DFT results

[OFR2] ordered Hg0.75Zn0.25Se0.25S0.25Te0.5 (space group Amm2): energy of formation = -0.27 eV per atom
[PET-OMAD-S (machine-learned potential)] In2GaAlP4 (space group P-4m2): volume = 22.7 Å³ per atom